DFT results

With r²SCAN, we obtain for As substituting for Si at the (111) twin boundary in MnP-type NiSi (substituting on the most compressed Si site, one solute atom per 1.14 nm²) (remark: not checked against measurements) an E_seg vs. substitutional solute in bulk NiSi (E_seg < 0: segregation favored) of -0.02 eV.